Relaxed structures from a DFT study of an O vacancy near the interface of orthorhombic Hf0.5Zr0.5O2(100) on amorphous Al2O3

They can include metastable forms and reference structures, such as a clean host or a free molecule. Learned potentials proposed many of the starting structures, and made any amorphous part.

A reaction's end (Al54H2Hf25O180Zr25), relaxed in r2SCAN under constraints:
286
Lattice="11.3069 0 0 0.0483 11.343 0 0 0 24.4208" pbc="T T T"
O 7.11 3.961 0.021
O 6.195 1.602 0.08
O 1.375 3.418 0.142
O 3.623 8.186 0.109
O 7.513 8.717 0.126
O 4.488 10.789 0.095
O 4.697 4.493 0.232
O 8.616 6.134 0.152
O 10.081 10.095 0.372
O 9.011 2.187 0.507
O 11.124 6.472 0.512
O 1.817 10.989 0.523
Zr 6.426 11.1 0.935
Zr 1.906 1.662 1.123
Zr 8.864 4.261 1.13
Zr 4.138 6.395 1.054
Zr 11.11 8.345 1.23
Hf 1.064 5.079 1.397
Hf 9.887 0.623 1.538
Hf 5.537 3.043 1.461
Hf 7.549 7.229 1.508
Hf 3.262 9.736 1.461
O 3.784 1.844 1.79
O 8.179 10.948 1.964
O 10.635 4.068 2.076
O 1.573 8.574 2.051
O 5.92 6.2 2.267
O 9.451 7.929 2.414
O 0.416 1.135 2.489
O 2.791 5.629 2.511
O 5.106 10.205 2.468
O 7.311 3.421 2.551
O 6.069 1.219 2.685
O 1.594 3.384 2.74
O 3.891 7.986 2.74
O 8.38 5.683 2.784
O 10.602 10.261 2.842
O 0.392 6.401 3.1
O 7.112 8.539 3.124
O 2.661 10.914 3.116
O 9.391 1.753 3.215
O 4.881 3.942 3.243
Zr 4.362 0.628 3.726
Zr 8.813 9.691 3.688
Zr 11.123 2.894 3.785
Zr 2.144 7.432 3.79
Zr 6.631 5.131 3.855
Hf 7.555 1.843 4.072
Hf 3.029 4.037 4.058
Hf 9.913 6.368 4.056
Hf 5.343 8.639 4.12
Hf 0.825 10.918 4.094
O 3.089 1.959 4.551
O 0.975 8.868 4.629
O 7.716 11.137 4.617
O 9.964 4.35 4.652
O 5.499 6.583 4.802
O 0.146 1.279 5.125
O 2.43 5.81 5.122
O 9.265 8.123 5.083
O 4.706 10.377 5.118
O 6.951 3.529 5.176
O 5.782 1.337 5.363
O 1.252 3.557 5.382
O 8.087 5.888 5.392
O 3.583 8.083 5.387
O 10.378 10.386 5.412
O 8.848 2.042 5.831
O 11.142 6.569 5.803
O 6.677 8.87 5.797
O 2.088 11.063 5.845
O 4.061 4.093 5.86
Zr 1.976 1.796 6.397
Zr 8.721 4.109 6.421
Zr 4.203 6.163 6.365
Zr 11.079 8.667 6.384
Zr 6.512 10.943 6.398
Hf 7.955 7.547 6.65
Hf 9.999 0.63 6.716
H 5.878 5.034 6.678
Hf 0.95 5.135 6.742
Hf 3.28 9.659 6.744
Hf 5.508 2.962 6.767
O 3.793 1.706 7.295
O 10.542 4.018 7.316
O 1.552 8.565 7.296
O 8.341 10.822 7.285
O 0.472 1.128 7.733
O 2.72 5.639 7.749
O 9.62 7.97 7.759
O 5.072 10.184 7.776
O 7.34 3.381 7.852
H 5.861 6.708 7.867
O 6.158 1.167 8.022
O 8.327 5.78 7.954
O 3.856 7.968 8.048
O 10.684 10.226 8.017
O 1.59 3.392 8.056
O 7.25 8.568 8.43
O 9.418 1.722 8.504
O 0.367 6.269 8.466
O 2.699 10.795 8.492
O 4.885 3.945 8.557
Zr 4.396 0.568 9.035
Zr 6.605 5.14 9.046
Zr 2.126 7.375 9.043
Zr 11.098 2.848 9.067
Zr 8.881 9.751 9.085
Hf 5.433 8.502 9.343
Hf 0.85 10.828 9.297
Hf 7.609 1.863 9.433
Hf 3.066 3.991 9.399
Hf 9.873 6.39 9.355
O 3.176 1.945 9.937
O 5.354 6.485 9.917
O 0.934 8.817 9.916
O 10.019 4.362 9.972
O 7.723 11.18 9.969
O 0.199 1.185 10.322
O 2.414 5.714 10.283
O 6.963 3.589 10.415
O 9.31 8.116 10.411
O 4.758 10.289 10.476
O 8.053 5.887 10.554
O 10.315 10.444 10.637
O 5.731 1.332 10.705
O 1.291 3.468 10.737
O 3.514 8.031 10.697
O 6.792 8.868 10.991
O 8.891 2.034 11.172
O 11.106 6.598 11.177
O 2.122 10.907 11.195
O 4.318 4.213 11.253
Zr 1.889 1.542 11.557
Zr 8.624 4.174 11.681
Zr 4.104 6.263 11.688
Zr 11.066 8.761 11.653
Zr 6.51 10.842 11.688
Hf 0.812 5.062 11.9
Hf 7.887 7.428 11.973
Hf 3.405 9.529 12.101
Hf 10.01 0.619 12.177
Hf 5.356 2.739 12.2
O 5.918 6.839 12.371
O 10.459 4.121 12.658
O 8.449 10.679 12.698
O 3.44 1.973 12.773
O 2.34 5.936 12.769
O 1.506 8.539 12.799
O 0.386 1.637 12.953
O 7.097 3.406 12.994
O 8.333 5.722 13.122
O 9.686 8.093 13.14
O 11.117 10.367 13.12
O 6.125 0.917 13.203
O 5.21 9.792 13.177
O 3.819 7.709 13.467
O 7.396 8.277 13.841
O 9.419 1.982 13.921
O 1.369 3.875 13.921
Al 5.636 7.814 13.905
O 2.875 10.453 13.892
Al 10.967 2.982 13.956
O 4.417 3.836 14.128
Al 2.104 7.179 14.071
Al 8.683 9.526 14.084
Al 2.908 2.918 14.187
Al 1.206 9.933 14.194
Al 7.914 2.743 14.386
O 0.311 6.381 14.486
Al 6.404 0.348 14.839
Al 7.686 5.759 14.766
O 5.937 6.104 14.817
Al 10.184 7.372 14.755
Al 4.215 9.964 15.004
Al 4.48 5.192 15.208
O 1.575 8.446 15.301
O 7.792 10.579 15.265
O 8.086 4.158 15.439
Al 0.966 4.967 15.413
O 2.758 5.831 15.379
O 10.036 9.072 15.412
O 6.974 1.836 15.511
O 5.281 8.55 15.497
O 2.375 2.117 15.56
O 10.802 3.878 15.596
O 0.778 10.999 15.635
O 8.924 6.62 15.751
O 5.067 11.337 15.802
Al 1.669 0.919 16.505
O 3.239 9.953 16.524
Al 11.022 9.985 16.591
Al 9.371 4.009 16.67
O 4.45 4.897 16.959
Al 6.122 8.165 17.003
Al 2.212 8.659 16.958
Al 8.217 10.323 16.963
Al 7.316 2.004 17.206
O 1.161 5.237 17.233
O 9.07 2.345 17.273
O 7.859 8.65 17.336
O 6.649 6.477 17.434
O 9.82 10.926 17.449
Al 2.921 5.675 17.469
Al 4.343 11.016 17.491
O 0.477 1.419 17.74
Al 8.556 6.903 17.681
O 7.303 0.31 17.763
O 3.091 7.397 17.773
O 0.72 9.194 17.82
O 2.791 0.647 17.859
Al 5.94 4.878 17.916
O 5.342 9.435 17.925
O 6.442 3.231 17.95
O 8.976 5.094 18.002
Al 10.121 1.23 18.183
O 10.33 7.168 18.26
Al 0.213 5.866 18.604
O 5.056 0.301 19.01
Al 1.643 1.104 19.171
O 3.101 5.363 19.297
Al 0.04 8.356 19.308
Al 6.891 0.11 19.477
O 1.21 7.016 19.495
Al 4.986 9.245 19.609
O 1.657 2.858 19.741
O 5.846 4.973 19.679
O 7.973 6.834 19.725
O 10.169 2.11 19.761
O 10.839 4.744 19.78
Al 3.052 7.258 19.759
O 3.208 9.224 19.832
O 4.98 7.505 19.871
Al 9.028 5.15 19.963
O 0.52 11.208 19.974
O 8.735 0.169 20.066
O 9.824 8.922 20.137
Al 3.037 3.896 20.234
O 4.432 2.848 20.302
O 8.108 3.708 20.318
Al 6.297 6.489 20.349
Al 4.438 1.095 20.445
O 6.784 1.641 20.369
Al 0.059 3.202 20.402
Al 6.256 3.393 20.434
O 6.409 10.017 20.358
O 2.755 0.566 20.515
Al 8.577 1.976 20.641
Al 2.048 10.262 20.746
Al 10.237 10.614 20.66
O 0.82 8.959 20.973
Al 8.9 7.718 21.145
O 9.305 6.008 21.57
O 3.032 7.186 21.802
O 2.502 4.305 21.928
O 5.001 0.312 21.967
O 0.192 2.758 22.11
O 6.404 6.28 22.087
O 7.738 8.725 22.052
Al 6.322 10.308 22.107
O 6.186 3.543 22.257
O 8.712 2.079 22.412
O 0.46 6.363 22.438
Al 0.273 8.123 22.407
O 2.78 10.112 22.418
O 10.297 10.589 22.411
Al 2.122 5.912 22.636
O 5.292 8.91 22.568
Al 3.587 8.565 22.802
Al 1.774 2.985 22.897
O 9.867 8.006 22.897
Al 3.641 0.153 23.108
Al 6.585 7.798 23.128
Al 7.231 2.507 23.345
Al 10.053 6.017 23.29
O 2.724 1.613 23.38
Al 10.171 2.476 23.422
Al 6.042 4.995 23.399
Al 8.85 9.603 23.405
O 7.435 10.892 23.382
O 10.037 4.238 23.767
O 0.82 8.947 23.827
Al 0.258 10.691 23.811
O 11.158 1.107 24.223
O 2.417 5.848 24.365
O 5.93 6.692 24.354

A reaction's end (Al54H2Hf25O180Zr25), relaxed in r2SCAN:
286
Lattice="11.3069 0 0 0.0483 11.343 0 0 0 24.4208" pbc="T T T"
O 7.106 3.974 0.047
O 6.194 1.608 0.089
O 3.62 8.195 0.115
O 7.517 8.714 0.116
O 4.482 10.79 0.097
O 1.383 3.423 0.156
O 4.692 4.498 0.233
O 8.62 6.137 0.15
O 10.078 10.098 0.377
O 8.972 2.188 0.483
O 11.127 6.468 0.517
O 1.809 10.998 0.525
Zr 6.421 11.11 0.94
Zr 1.906 1.665 1.135
Zr 8.869 4.271 1.135
Zr 4.141 6.404 1.059
Zr 11.105 8.341 1.232
Hf 1.074 5.083 1.415
Hf 9.871 0.633 1.545
Hf 5.534 3.052 1.465
Hf 7.551 7.237 1.505
Hf 3.251 9.746 1.467
O 3.786 1.841 1.795
O 8.168 10.956 1.96
O 10.647 4.056 2.067
O 1.558 8.597 2.065
O 5.921 6.212 2.26
O 9.447 7.939 2.414
O 0.41 1.15 2.492
O 2.797 5.65 2.531
O 5.095 10.221 2.475
O 7.309 3.434 2.565
O 6.069 1.234 2.699
O 3.879 8.004 2.743
O 1.617 3.407 2.771
O 8.382 5.691 2.784
O 10.573 10.285 2.857
O 0.386 6.408 3.107
O 7.099 8.554 3.103
O 2.65 10.946 3.118
O 9.386 1.781 3.207
O 4.878 3.953 3.235
Zr 4.354 0.659 3.726
Zr 8.794 9.689 3.711
Zr 11.133 2.907 3.785
Zr 2.138 7.436 3.806
Zr 6.624 5.14 3.85
Hf 7.556 1.877 4.087
Hf 3.054 4.09 4.108
Hf 9.899 6.384 4.07
Hf 5.333 8.671 4.104
Hf 0.809 10.915 4.094
O 3.122 2.008 4.586
O 0.964 8.872 4.64
O 7.735 11.178 4.619
O 9.963 4.355 4.654
O 5.484 6.579 4.787
O 0.145 1.289 5.125
O 9.247 8.119 5.081
O 4.699 10.411 5.12
O 6.933 3.567 5.214
O 2.434 5.846 5.159
O 5.793 1.355 5.372
O 1.273 3.572 5.4
O 8.071 5.887 5.396
O 3.602 8.124 5.389
O 10.373 10.384 5.425
O 6.709 8.943 5.735
O 8.853 2.057 5.834
O 11.136 6.565 5.81
O 2.08 11.076 5.838
O 4.189 4.194 5.874
Zr 1.962 1.796 6.398
Zr 8.728 4.123 6.421
Zr 4.29 6.294 6.449
Zr 11.039 8.648 6.394
Zr 6.513 10.96 6.387
Hf 9.989 0.63 6.715
Hf 0.979 5.151 6.743
Hf 7.824 7.534 6.676
Hf 3.265 9.685 6.737
Hf 5.503 2.943 6.788
H 5.897 5.127 7.089
H 5.982 7.051 7.199
O 3.788 1.682 7.278
O 10.548 4.032 7.324
O 1.545 8.561 7.287
O 8.337 10.832 7.295
O 0.466 1.117 7.737
O 7.351 3.338 7.848
O 2.763 5.625 7.761
O 9.564 7.949 7.759
O 5.065 10.18 7.783
O 6.157 1.139 8.029
O 8.289 5.756 7.967
O 3.865 7.956 8.015
O 10.679 10.205 8.021
O 1.592 3.386 8.055
O 7.218 8.574 8.443
O 9.426 1.712 8.51
O 0.371 6.279 8.464
O 2.695 10.786 8.5
O 4.888 3.771 8.633
Zr 4.389 0.587 9.037
Zr 2.122 7.376 9.025
Zr 11.098 2.847 9.064
Zr 6.599 5.048 9.052
Zr 8.88 9.736 9.077
Hf 9.855 6.38 9.338
Hf 5.408 8.574 9.341
Hf 0.841 10.823 9.299
Hf 7.617 1.834 9.432
Hf 3.059 3.98 9.398
O 5.357 6.492 9.692
O 3.143 1.928 9.936
O 0.939 8.809 9.916
O 10.019 4.354 9.972
O 7.72 11.163 9.975
O 0.192 1.18 10.328
O 2.413 5.72 10.279
O 6.981 3.559 10.42
O 9.302 8.103 10.405
O 4.744 10.311 10.487
O 8.053 5.868 10.555
O 10.311 10.431 10.634
O 5.727 1.331 10.712
O 1.293 3.469 10.74
O 3.544 8.039 10.662
O 6.775 8.87 10.99
O 8.894 2.019 11.177
O 4.343 4.229 11.245
O 11.101 6.589 11.173
O 2.109 10.896 11.2
Zr 1.88 1.53 11.562
Zr 4.09 6.263 11.643
Zr 11.066 8.749 11.649
Zr 8.635 4.167 11.685
Zr 6.509 10.845 11.696
Hf 0.813 5.062 11.902
Hf 7.884 7.418 11.95
Hf 3.402 9.526 12.1
Hf 10.01 0.609 12.18
Hf 5.357 2.736 12.209
O 5.907 6.825 12.307
O 10.465 4.114 12.661
O 8.447 10.673 12.701
O 3.438 1.974 12.764
O 2.364 5.921 12.759
O 1.512 8.523 12.788
O 0.385 1.627 12.961
O 7.101 3.401 12.995
O 8.332 5.72 13.116
O 9.68 8.086 13.132
O 11.122 10.352 13.114
O 6.122 0.917 13.208
O 5.207 9.792 13.174
O 3.823 7.703 13.435
O 7.384 8.261 13.817
O 9.422 1.976 13.922
O 1.373 3.87 13.922
Al 5.631 7.798 13.88
O 2.874 10.444 13.888
Al 10.971 2.975 13.962
O 4.423 3.812 14.136
Al 2.115 7.168 14.061
Al 8.675 9.508 14.078
Al 2.908 2.906 14.188
Al 1.205 9.921 14.192
Al 7.918 2.736 14.385
O 0.316 6.371 14.467
Al 10.186 7.36 14.742
Al 6.407 0.34 14.84
Al 7.687 5.751 14.759
O 5.934 6.094 14.782
Al 4.218 9.957 15.002
Al 4.482 5.182 15.201
O 1.585 8.433 15.293
O 7.785 10.558 15.262
O 8.093 4.152 15.436
Al 0.97 4.965 15.409
O 2.763 5.829 15.366
O 10.039 9.06 15.402
O 6.987 1.823 15.508
O 5.275 8.532 15.482
O 2.366 2.099 15.552
O 10.807 3.874 15.598
O 0.776 10.985 15.632
O 8.924 6.616 15.741
O 5.068 11.33 15.8
Al 1.663 0.906 16.507
O 3.239 9.95 16.52
Al 11.017 9.974 16.587
Al 9.373 3.998 16.672
O 4.451 4.898 16.954
Al 6.118 8.157 16.994
Al 2.214 8.654 16.953
Al 8.213 10.313 16.961
Al 7.321 1.996 17.202
O 1.167 5.24 17.228
O 9.074 2.335 17.28
O 7.856 8.64 17.33
O 6.649 6.467 17.42
O 9.817 10.914 17.443
Al 2.926 5.674 17.473
Al 4.343 11.013 17.489
O 0.473 1.406 17.742
Al 8.557 6.897 17.677
O 7.299 0.301 17.756
O 3.096 7.396 17.771
O 0.722 9.188 17.814
O 2.79 0.643 17.858
O 6.442 3.229 17.923
Al 5.941 4.87 17.914
O 5.343 9.431 17.919
O 8.983 5.091 17.999
Al 10.117 1.214 18.198
O 10.331 7.168 18.257
Al 0.216 5.867 18.599
O 5.057 0.303 19.007
Al 1.643 1.103 19.171
O 3.107 5.362 19.299
Al 0.043 8.355 19.307
Al 6.892 0.113 19.471
O 1.214 7.016 19.491
Al 4.993 9.241 19.606
O 1.665 2.86 19.74
O 5.853 4.963 19.679
O 7.976 6.83 19.72
O 10.181 2.117 19.766
O 10.846 4.748 19.78
Al 3.056 7.258 19.761
O 3.214 9.222 19.834
O 4.986 7.501 19.868
O 8.751 0.176 20.04
Al 9.034 5.151 19.962
O 0.522 11.206 19.973
O 9.826 8.922 20.135
Al 3.043 3.897 20.241
O 4.439 2.849 20.321
O 8.113 3.711 20.316
Al 6.301 6.483 20.348
Al 4.439 1.095 20.445
O 6.793 1.642 20.362
Al 0.069 3.207 20.406
O 6.413 10.021 20.356
O 2.756 0.566 20.512
Al 6.264 3.393 20.464
Al 8.584 1.982 20.636
Al 2.052 10.261 20.747
Al 10.241 10.613 20.66
O 0.823 8.958 20.973
Al 8.902 7.719 21.143
O 9.311 6.011 21.568
O 3.035 7.189 21.807
O 2.508 4.31 21.935
O 5 0.312 21.966
O 7.739 8.726 22.046
O 0.204 2.766 22.115
O 6.407 6.275 22.085
Al 6.322 10.311 22.106
O 6.216 3.536 22.28
O 8.727 2.076 22.402
O 0.464 6.367 22.442
Al 0.274 8.127 22.41
O 2.781 10.115 22.418
O 10.295 10.592 22.412
Al 2.125 5.917 22.645
O 5.294 8.911 22.565
Al 3.589 8.57 22.807
Al 1.782 2.992 22.909
O 9.868 8.009 22.897
Al 3.641 0.157 23.109
Al 6.587 7.797 23.122
Al 10.056 6.019 23.29
O 2.726 1.616 23.386
Al 7.277 2.505 23.388
Al 10.176 2.479 23.416
Al 6.045 4.994 23.406
Al 8.848 9.605 23.407
O 7.434 10.895 23.382
O 10.033 4.239 23.767
O 0.818 8.953 23.831
Al 0.25 10.696 23.82
O 11.145 1.116 24.233
O 5.926 6.696 24.349
O 2.417 5.853 24.376

A reaction's end (Al54H2Hf25O180Zr25), relaxed in HSE06 under constraints:
286
Lattice="11.3069 0 0 0.0483 11.343 0 0 0 24.4208" pbc="T T T"
O 7.11 3.967 0.047
O 6.203 1.607 0.098
O 3.622 8.178 0.118
O 7.535 8.687 0.113
O 4.483 10.791 0.097
O 1.373 3.404 0.153
O 4.705 4.506 0.246
O 8.625 6.116 0.17
O 10.076 10.084 0.386
O 8.993 2.194 0.497
O 11.132 6.479 0.517
O 1.812 10.996 0.52
Zr 6.41 11.117 0.945
Zr 1.905 1.653 1.124
Zr 8.867 4.257 1.138
Zr 4.143 6.392 1.06
Zr 11.109 8.336 1.232
Hf 1.065 5.077 1.401
Hf 9.878 0.624 1.544
Hf 5.534 3.047 1.473
Hf 7.556 7.226 1.511
Hf 3.254 9.737 1.463
O 3.772 1.857 1.797
O 8.162 10.96 1.964
O 10.63 4.083 2.088
O 1.556 8.596 2.065
O 5.916 6.227 2.283
O 9.457 7.934 2.421
O 0.414 1.146 2.485
O 2.789 5.64 2.508
O 5.097 10.217 2.464
O 7.305 3.431 2.562
O 6.053 1.228 2.698
O 1.584 3.394 2.749
O 3.875 7.998 2.746
O 8.372 5.684 2.791
O 10.572 10.29 2.861
O 0.397 6.418 3.097
O 7.113 8.557 3.114
O 2.661 10.935 3.109
O 9.392 1.778 3.205
O 4.886 3.968 3.241
Zr 4.355 0.625 3.73
Zr 8.797 9.691 3.687
Zr 11.122 2.897 3.784
Zr 2.136 7.437 3.789
Zr 6.628 5.136 3.855
Hf 7.556 1.85 4.079
Hf 3.029 4.041 4.059
Hf 9.915 6.37 4.06
Hf 5.342 8.636 4.12
Hf 0.821 10.92 4.097
O 3.111 1.97 4.561
O 0.989 8.876 4.641
O 7.739 11.146 4.628
O 9.987 4.358 4.664
O 5.519 6.594 4.817
O 0.153 1.289 5.116
O 2.439 5.819 5.113
O 9.267 8.133 5.082
O 4.716 10.381 5.111
O 6.956 3.541 5.175
O 5.798 1.335 5.371
O 1.266 3.556 5.386
O 8.103 5.887 5.39
O 3.59 8.084 5.39
O 10.404 10.386 5.43
O 8.861 2.063 5.824
O 11.154 6.589 5.797
O 6.69 8.89 5.787
O 2.104 11.086 5.836
O 4.075 4.119 5.851
Zr 1.98 1.798 6.393
Zr 8.724 4.112 6.416
Zr 4.202 6.166 6.355
Zr 11.08 8.669 6.386
Zr 6.516 10.945 6.397
Hf 7.952 7.551 6.648
Hf 9.998 0.636 6.716
Hf 0.95 5.141 6.739
H 5.888 5.052 6.673
Hf 3.279 9.667 6.744
Hf 5.508 2.971 6.767
O 3.787 1.734 7.305
O 10.537 4.043 7.323
O 1.543 8.598 7.311
O 8.335 10.848 7.297
O 0.472 1.143 7.717
O 2.72 5.662 7.734
O 7.34 3.39 7.836
O 9.617 7.981 7.75
O 5.07 10.203 7.764
H 5.847 6.736 7.862
O 6.149 1.175 8.027
O 8.32 5.789 7.951
O 10.673 10.238 8.025
O 1.586 3.408 8.057
O 3.844 7.99 8.055
O 7.256 8.587 8.422
O 9.428 1.745 8.495
O 0.376 6.293 8.457
O 2.706 10.821 8.485
O 4.894 3.968 8.552
Zr 4.397 0.575 9.03
Zr 6.612 5.14 9.042
Zr 2.126 7.382 9.037
Zr 11.102 2.855 9.055
Zr 8.881 9.754 9.083
Hf 5.436 8.5 9.338
Hf 0.854 10.825 9.293
Hf 7.615 1.861 9.425
Hf 3.074 3.992 9.397
Hf 9.878 6.392 9.351
O 3.198 1.955 9.948
O 5.375 6.488 9.916
O 0.952 8.824 9.928
O 10.045 4.37 9.977
O 7.74 11.182 9.979
O 0.219 1.194 10.297
O 2.435 5.724 10.269
O 6.999 3.599 10.383
O 9.316 8.124 10.402
O 8.071 5.885 10.547
O 4.769 10.299 10.467
O 10.329 10.444 10.637
O 5.745 1.336 10.706
O 1.304 3.475 10.729
O 3.53 8.032 10.692
O 6.795 8.876 10.985
O 8.906 2.043 11.162
O 11.117 6.612 11.164
O 2.135 10.926 11.192
O 4.334 4.224 11.257
Zr 1.884 1.552 11.541
Zr 11.066 8.763 11.648
Zr 8.628 4.167 11.667
Zr 4.105 6.27 11.677
Zr 6.508 10.839 11.679
Hf 0.81 5.067 11.888
Hf 7.879 7.422 11.965
Hf 3.403 9.528 12.099
Hf 10.007 0.617 12.177
Hf 5.336 2.725 12.212
O 5.911 6.843 12.367
O 10.457 4.134 12.648
O 8.444 10.682 12.702
O 3.419 1.982 12.772
O 2.342 5.938 12.754
O 1.503 8.54 12.793
O 0.382 1.648 12.928
O 7.099 3.384 12.971
O 8.32 5.712 13.105
O 9.682 8.091 13.125
O 11.121 10.362 13.111
O 6.107 0.9 13.197
O 5.21 9.783 13.165
O 3.816 7.705 13.456
O 7.397 8.265 13.833
O 9.426 1.986 13.905
Al 10.967 2.992 13.942
O 1.363 3.879 13.917
Al 5.633 7.812 13.899
O 2.878 10.437 13.894
O 4.407 3.818 14.145
Al 2.104 7.174 14.062
Al 8.678 9.519 14.078
Al 2.892 2.915 14.194
Al 1.206 9.921 14.19
Al 7.917 2.735 14.369
O 0.308 6.385 14.481
Al 10.176 7.368 14.741
Al 6.4 0.332 14.831
Al 7.68 5.753 14.75
O 5.931 6.094 14.811
Al 4.212 9.949 15.007
Al 4.473 5.186 15.211
O 1.579 8.438 15.296
O 7.784 10.562 15.264
O 8.088 4.15 15.419
Al 0.96 4.973 15.407
O 2.752 5.824 15.373
O 10.034 9.065 15.399
O 6.993 1.814 15.493
O 5.283 8.541 15.494
O 2.348 2.107 15.555
O 10.799 3.881 15.585
O 0.78 10.982 15.636
O 8.92 6.611 15.737
O 5.066 11.322 15.801
Al 1.664 0.905 16.508
O 3.242 9.937 16.529
Al 11.018 9.972 16.584
Al 9.366 4.004 16.656
O 4.443 4.907 16.963
Al 6.126 8.159 17.001
Al 2.206 8.649 16.955
Al 8.214 10.315 16.959
Al 7.324 1.998 17.189
O 1.155 5.237 17.23
O 9.077 2.339 17.265
O 7.86 8.641 17.332
O 6.65 6.473 17.437
O 9.818 10.915 17.441
Al 2.912 5.67 17.477
Al 4.343 11.004 17.491
O 0.475 1.393 17.749
Al 8.555 6.889 17.675
O 7.31 0.307 17.764
O 3.078 7.389 17.78
O 0.711 9.176 17.814
O 2.788 0.634 17.857
O 6.449 3.237 17.897
Al 5.939 4.873 17.915
O 5.346 9.425 17.932
O 8.982 5.088 17.992
Al 10.115 1.218 18.182
O 10.322 7.158 18.269
Al 0.205 5.857 18.602
O 5.058 0.307 19.001
Al 1.64 1.083 19.175
O 3.092 5.349 19.302
Al 0.037 8.344 19.311
Al 6.884 0.109 19.475
O 1.203 7.004 19.496
Al 4.987 9.223 19.614
O 5.852 4.952 19.681
O 7.972 6.815 19.733
O 10.167 2.098 19.761
O 1.657 2.839 19.751
O 10.837 4.729 19.776
Al 3.045 7.247 19.762
O 3.212 9.205 19.842
O 4.98 7.485 19.876
Al 9.028 5.143 19.962
O 0.521 11.191 19.987
O 8.735 0.162 20.069
O 9.827 8.909 20.146
Al 3.032 3.884 20.244
O 4.431 2.841 20.33
O 8.109 3.702 20.322
Al 4.437 1.085 20.444
O 6.784 1.64 20.367
Al 0.057 3.188 20.402
Al 6.297 6.47 20.355
O 6.392 10.023 20.366
O 2.757 0.545 20.51
Al 6.258 3.388 20.472
Al 8.575 1.969 20.642
Al 10.234 10.601 20.667
Al 2.049 10.244 20.751
O 0.82 8.946 20.978
Al 8.9 7.705 21.15
O 9.313 6 21.571
O 3.03 7.177 21.811
O 2.489 4.298 21.934
O 4.99 0.307 21.972
O 7.736 8.719 22.045
O 0.187 2.755 22.113
O 6.403 6.271 22.096
Al 6.309 10.303 22.116
O 6.207 3.539 22.286
O 8.715 2.075 22.413
Al 0.264 8.122 22.414
O 2.78 10.098 22.422
O 10.287 10.57 22.42
O 0.46 6.364 22.451
Al 2.119 5.907 22.646
O 5.293 8.898 22.575
Al 3.589 8.555 22.808
Al 1.764 2.979 22.905
O 9.86 7.994 22.9
Al 3.629 0.146 23.11
Al 6.591 7.79 23.129
Al 10.053 6.013 23.296
O 2.712 1.605 23.386
Al 7.262 2.511 23.382
Al 10.169 2.477 23.424
Al 6.051 4.995 23.417
Al 8.841 9.587 23.41
O 7.414 10.872 23.403
O 10.038 4.236 23.782
O 0.806 8.946 23.838
Al 0.24 10.684 23.821
O 11.138 1.101 24.23
O 2.425 5.837 24.371
O 5.935 6.69 24.363
